DFT results

DFT (r2SCAN) predicts that ZrY₃N₄ (Cmmm) has an intrinsic resistivity at 300 K of 17 uOhm cm.

DFT-PBEsol gives Pt₆Si₅ (P2₁/m) an intrinsic resistivity at 300 K of 43 uOhm cm.

DFT (r2SCAN) predicts that GaRh₄MgSc₂ (P4/mmm) has an intrinsic resistivity at 300 K of 8 uOhm cm.

DFT (r2SCAN) predicts that Sc₃Ge₂ (P4/mbm) has an intrinsic resistivity at 300 K of 65 uOhm cm.

DFT (r2SCAN) predicts that Ca3Ni4Si4 (I-43m) has an intrinsic resistivity at 300 K of 37 uOhm cm.

DFT (r2SCAN) predicts that face-centered cubic Ir has an intrinsic resistivity at 300 K of 5 uOhm cm. As measured, it has a resistivity of 5.26 μΩ cm (298 K).

DFT (r2SCAN) gives Rh₂CuSe₄ (Fd-3m) an intrinsic resistivity at 300 K of 220 uOhm cm.

DFT (r2SCAN) predicts that LuGa3 (Pm-3m) has an intrinsic resistivity at 300 K of 13 uOhm cm. In experiments on it, the resistivity is 11.2 μΩ cm (AuCu3 type, single crystal, 300 K, four-probe dc).

DFT (r2SCAN) predicts that Zr₃SiC (Cmcm) has an intrinsic resistivity at 300 K of 32 uOhm cm.

DFT (r2SCAN) gives Ti4GeSi3 (P21/m) an intrinsic resistivity at 300 K of 25 uOhm cm.

DFT (r2SCAN) gives γ-Nb₄N₃ an intrinsic resistivity at 300 K of 36 uOhm cm. In the lab, NbN0.75 (alloy) shows a resistivity of 109 μΩ cm (300 K).

PBEsol with spin–orbit coupling gives beta-SnLi (I4₁/amd) an intrinsic resistivity at 300 K of 23 uOhm cm. As measured, SnLi (P2/m) has a resistivity of 30.1 μΩ cm (323 K, electrical conductivity).

PBEsol with spin–orbit coupling predicts that IrB (Cmcm) has an intrinsic resistivity at 300 K of 13 uOhm cm.

DFT (r2SCAN) gives Al₂Ni₆Er₃ (Im-3m) an intrinsic resistivity at 300 K of 56 uOhm cm.

DFT (r2SCAN) predicts that AuPtPdTi (I-4m2) has an intrinsic resistivity at 300 K of 11 uOhm cm.

PBEsol with spin–orbit coupling predicts that Ir₄Ca₃Si₄ (I-43m) has an intrinsic resistivity at 300 K of 140 uOhm cm.